An O atom (bonded to 2 Ga and 1 Zn; 3.98 Å from the defect) at an O vacancy (charge +2; the missing O was bonded to 1 In and 2 Ga; nearest metals Ga at 2.0 Å, In at 2.6 Å, Zn at 2.8 Å, Ga at 2.8 Å and Ga at 3.2 Å) in a-InGaZnO$_{4}$ (low density, 5.24 g/cc) was studied in r2SCAN (remark: not checked against measurements; a learned potential made the glass; includes a lasting rearrangement of the glass; without the cell's charged background, about 0.2 eV higher per unit of positive charge; with the core hole its sign may differ), where its initial-state O 1s binding energy relative to the average for oxygen in the defect-free film equals -0.26 eV and its defect-induced initial-state shift in the O 1s binding energy of the same atom equals -0.17 eV. An O atom (bonded to 3 In; 2.53 Å from the defect) at an O vacancy holding two H (charge 0; as two H on metals; the missing O was bonded to 2 In and 2 Ga; nearest metals Ga at 1.8 Å, In at 2.3 Å, Ga at 2.5 Å, In at 2.6 Å and Ga at 3.5 Å) in amorphous In-Ga mixed oxide with a molar In-to-Ga ratio of 3:1 was studied in r2SCAN (remark: not checked against measurements; a learned potential made the glass; with the core hole its sign may differ), where its initial-state O 1s binding energy relative to the average for oxygen in the defect-free film equals 0.04 eV and its defect-induced initial-state shift in the O 1s binding energy of the same atom equals 0.32 eV. An O atom (bonded to 1 In and 2 Ga; 2.94 Å from the defect) at an O vacancy (charge +2; the missing O was bonded to 3 Ga; nearest metals Ga at 1.6 Å, Ga at 2.4 Å, Ga at 3.1 Å, In at 3.3 Å and Ga at 3.6 Å) in amorphous In-Ga mixed oxide with a molar In-to-Ga ratio of 1:5 was studied in r2SCAN (remark: not checked against measurements; a learned potential made the glass; includes a lasting rearrangement of the glass; without the cell's charged background, about 0.2 eV higher per unit of positive charge; with the core hole its sign may differ), where its initial-state O 1s binding energy relative to the average for oxygen in the defect-free film equals -0.17 eV and its defect-induced initial-state shift in the O 1s binding energy of the same atom equals -0.42 eV. Within r2SCAN, an O atom (bonded to 2 In and 1 Zn; 1.66 Å from the defect) at interstitial H (charge +1; as a hydroxyl; nearest metals Zn at 2.3 Å, Zn at 2.4 Å, In at 2.7 Å, Zn at 2.9 Å and Zn at 3.2 Å) in amorphous In-Zn oxide (In:Zn = 1:3) (remark: not checked against measurements; a learned potential made the glass; includes a lasting rearrangement of the glass; without the cell's charged background, about 0.2 eV higher per unit of positive charge; with the core hole its sign may differ) is found to have an initial-state O 1s binding energy relative to the average for oxygen in the defect-free film of -0.19 eV and a defect-induced initial-state shift in the O 1s binding energy of the same atom of 0.13 eV. An O atom (bonded to 3 In and 1 Zn; 3.55 Å from the defect) at an O vacancy holding one H (charge +1; as H on metal; the missing O was bonded to 1 In, 2 Ga and 1 Zn; nearest metals Ga at 1.9 Å, In at 2.4 Å, Zn at 2.5 Å, Ga at 2.6 Å and Ga at 3.5 Å) in amorphous indium gallium zinc oxide with an atomic ratio of In:Ga:Zn = 3:2:1 was studied in r2SCAN (remark: not checked against measurements; a learned potential made the glass; without the cell's charged background, about 0.2 eV higher per unit of positive charge; with the core hole its sign may differ), where its initial-state O 1s binding energy relative to the average for oxygen in the defect-free film equals 0.27 eV and its defect-induced initial-state shift in the O 1s binding energy of the same atom equals 0.02 eV. Within r2SCAN, an O atom (bonded to 1 Ga and 3 Zn; to 1 Ga and 2 Zn without the defect; 3.11 Å from the defect) at an O vacancy holding one H (charge +1; as H on metal; the missing O was bonded to 1 In and 2 Zn; nearest metals Zn at 1.7 Å, Zn at 1.7 Å, Zn at 2.8 Å, In at 3.0 Å and In at 3.3 Å) in amorphous indium gallium zinc oxide with an atomic ratio of In:Ga:Zn = 1:1:4 (remark: not checked against measurements; a learned potential made the glass; includes a lasting rearrangement of the glass; without the cell's charged background, about 0.2 eV higher per unit of positive charge; with the core hole its sign may differ) is found to have an initial-state O 1s binding energy relative to the average for oxygen in the defect-free film of -0.33 eV and a defect-induced initial-state shift in the O 1s binding energy of the same atom of 0.16 eV. An O atom (bonded to 3 Zn; to 4 Zn without the defect; 2.48 Å from the defect) at interstitial H (charge +1; as a hydroxyl; nearest metals Zn at 2.2 Å, Zn at 2.3 Å, Zn at 2.5 Å, Zn at 2.8 Å and Zn at 2.9 Å) in amorphous In-Zn mixed oxide with a molar In-to-Zn ratio of 1:5 was studied in r2SCAN (remark: not checked against measurements; a learned potential made the glass; without the cell's charged background, about 0.2 eV higher per unit of positive charge; with the core hole its sign may differ), where its initial-state O 1s binding energy relative to the average for oxygen in the defect-free film equals -0.71 eV and its defect-induced initial-state shift in the O 1s binding energy of the same atom equals -0.09 eV. Within r2SCAN, an O atom (bonded to 1 In, 2 Ga and 1 Zn; 3.22 Å from the defect) at interstitial H (charge -1; as H on metal; nearest metals Ga at 1.6 Å, Ga at 2.7 Å, Ga at 2.9 Å, Zn at 3.2 Å and Zn at 3.4 Å) in amorphous indium gallium zinc oxide with an atomic ratio of In:Ga:Zn = 1:2:1 (remark: not checked against measurements; a learned potential made the glass; usually not the lowest form at this charge; without the cell's charged background, about 0.2 eV higher per unit of positive charge; with the core hole its sign may differ) is found to have an initial-state O 1s binding energy relative to the average for oxygen in the defect-free film of 0.60 eV and a defect-induced initial-state shift in the O 1s binding energy of the same atom of 0.02 eV. Within r2SCAN, an O atom (bonded to 3 Ga; 2.82 Å from the defect) at an O vacancy with one H 4.3 Å away (charge +1; as H on metal; the missing O was bonded to 1 In and 2 Ga; the metals nearest to the vacant site are Ga at 1.9 Å, In at 2.0 Å, Ga at 2.3 Å, In at 2.9 Å and Ga at 3.5 Å) in amorphous In-Ga mixed oxide with a molar In-to-Ga ratio of 1:2 (remark: not checked against measurements; a learned potential made the glass; without the cell's charged background, about 0.2 eV higher per unit of positive charge; with the core hole its sign may differ) is found to have an initial-state O 1s binding energy relative to the average for oxygen in the defect-free film of 0.58 eV and a defect-induced initial-state shift in the O 1s binding energy of the same atom of 0.58 eV. An O atom (bonded to 3 In; 2.69 Å from the defect) at an O vacancy (charge +2; the missing O was bonded to 2 In and 1 Ga; nearest metals In at 2.2 Å, In at 2.2 Å, Ga at 2.9 Å, In at 3.1 Å and Ga at 3.2 Å) in amorphous In-Ga mixed oxide with a molar In-to-Ga ratio of 2:1 was studied in r2SCAN (remark: not checked against measurements; a learned potential made the glass; without the cell's charged background, about 0.2 eV higher per unit of positive charge; with the core hole its sign may differ), where its initial-state O 1s binding energy relative to the average for oxygen in the defect-free film equals 0.10 eV and its defect-induced initial-state shift in the O 1s binding energy of the same atom equals 0.14 eV. Within r2SCAN, an O atom (bonded to 4 In; 3.84 Å from the defect) at an O vacancy with one H 4.4 Å away (charge -1; as H on metal; the missing O was bonded to 2 In and 2 Zn; the metals nearest to the vacant site are In at 1.8 Å, In at 2.0 Å, Zn at 2.2 Å, Zn at 3.2 Å and In at 3.5 Å) in amorphous In-Zn oxide (In:Zn = 2:1) (remark: not checked against measurements; a learned potential made the glass; the structure isn't a minimum in HSE06; it may ionize in a larger cell; metals trap two of the electrons, and in HSE06 such forms are almost never as stable as charge +1; without the cell's charged background, about 0.2 eV higher per unit of positive charge; with the core hole its sign may differ) is found to have an initial-state O 1s binding energy relative to the average for oxygen in the defect-free film of -0.04 eV and a defect-induced initial-state shift in the O 1s binding energy of the same atom of -0.09 eV. An O atom (bonded to 3 Ga; 2.75 Å from the defect) at an O vacancy holding one H (charge -1; as H on metal; the missing O was bonded to 1 In and 2 Ga; nearest metals In at 1.8 Å, Ga at 1.8 Å, Ga at 2.4 Å, Ga at 3.2 Å and Ga at 3.3 Å) in amorphous In-Ga-Zn oxide (In:Ga:Zn = 1:4:1) was studied in r2SCAN (remark: not checked against measurements; a learned potential made the glass; metals trap two of the electrons, and in HSE06 such forms are almost never as stable as charge +1; without the cell's charged background, about 0.2 eV higher per unit of positive charge; with the core hole its sign may differ), where its initial-state O 1s binding energy relative to the average for oxygen in the defect-free film equals -0.53 eV and its defect-induced initial-state shift in the O 1s binding energy of the same atom equals 0.12 eV. An O atom (bonded to 2 In, 1 Ga and 1 Zn; 2.97 Å from the defect) at an O vacancy (charge +2; the missing O was bonded to 1 In and 2 Ga; nearest metals Ga at 2.2 Å, In at 2.2 Å, Ga at 2.8 Å, Zn at 3.0 Å and In at 3.1 Å) in amorphous indium gallium zinc oxide with an atomic ratio of In:Ga:Zn = 2:3:1 was studied in r2SCAN (remark: not checked against measurements; a learned potential made the glass; without the cell's charged background, about 0.2 eV higher per unit of positive charge; with the core hole its sign may differ), where its initial-state O 1s binding energy relative to the average for oxygen in the defect-free film equals 0.65 eV and its defect-induced initial-state shift in the O 1s binding energy of the same atom equals 0.27 eV.